CuCo5 (Cmmm), (100) biaxial strain, ε = +1.5% | DFT-PBEsol | net magnetization 1.3 Bohr magnetons per atom
MnS2 (P42/mnm) | DFT (r2SCAN) | net magnetization 0.0 Bohr magnetons per atom
FeCo4Ni8 (C2/m), P = 8 GPa | hybrid DFT (HSE06) | net magnetization 1.3 Bohr magnetons per atom
MnBiO4 (I4_1/amd), ↑↑↓↓ | DFT (LDA) | net magnetization 0.0 Bohr magnetons per atom
C10H10FeN4O10 (P-1), at 3 GPa | rev-vdW-DF2+SOC | net magnetization 0.1 Bohr magnetons per atom
Ca2MnI6 (R-3) | DFT (LDA) | net magnetization 0.6 Bohr magnetons per atom
CrVMoN3 (P3m1) | SOGGA11 (remark: doubtful) | net magnetization 0.2 Bohr magnetons per atom
MnSnCl6 (P312), same cell size and shape as MgSnCl6 | hybrid DFT (HSE06) | net magnetization 0.6 Bohr magnetons per atom
CoNiZnO4 (Imma) | DFT (r2SCAN) | net magnetization 0.1 Bohr magnetons per atom
MnAuLi (I4mm), parallel magnetic moments | N12 | net magnetization 1.3 Bohr magnetons per atom
Fe3Ni (Immm) | revTPSS | net magnetization 2.1 Bohr magnetons per atom
CuP2MoSe6 (C2/m) | optPBE-vdW | net magnetization 0.0 Bohr magnetons per atom
FeCuGa2 (P4/mmm) | DFT (r2SCAN) (remark: doubtful: it relaxed to a cell whose proportions differ from the given one's by over 8%) | net magnetization 0.6 Bohr magnetons per atom
Co4Ge (C2/c), magnetic ordering: ferromagnetic | hybrid DFT (HSE06) | net magnetization 1.5 Bohr magnetons per atom
Nb2MoReS8 (P3m1) | HSEsol | net magnetization 0.1 Bohr magnetons per atom
Li14MnCuO9 (P3), (0001) biaxial strain, ε = +2% | hybrid DFT (HSE06) | net magnetization 0.2 Bohr magnetons per atom